First-principles data

Compound, Symmetry, System, Functional, Remark, Result
TaMoS2Te2, R3m, -, rev-vdW-DF2, -, average DOS within approximately ±0.2 eV of the Fermi level 0.582 states/eV per atom
Hf₃IrPdIn₃, "P-6, hexagonal", -, SevenNet-l3i5 (machine-learned potential), -, minimum optical phonon frequency ω_min at the Γ point (imaginary modes negative) 52.10 cm-1
HfPdCuIn, "F-43m, cubic", -, LDA, -, E_f -0.49 eV/atom
GaBr₂I, "C2/m, monoclinic", -, optB88-vdW, doubtful: it includes the strain energy of another functional's geometry, E_f -1.05 eV/atom
Pb₂AlNbO₆, "Fm-3m, cubic", +1.2% uniaxial deformation along [110], SevenNet-0+D3(BJ) (machine-learned potential), -, volume per atom 12.3 Å3/atom
ZnAlNO, "Pmc2₁, orthorhombic", -, HSE06, -, calculated bandgap 3.43 eV
C₉H₉ClN₂O₂, "P-1, triclinic", (001) in-plane biaxial strain of +0.8%, rVV10, -, orientationally averaged effective hole mass (harmonic average) 2.818 mₑ; elastic strain energy 0.067 meV/atom; average in-plane stress (tensile positive) 0.155 GPa
Cr₂MoAg₁₂, "I4/m, tetragonal", -, r²SCAN, doubtful, volume per atom 17.3 Å3/atom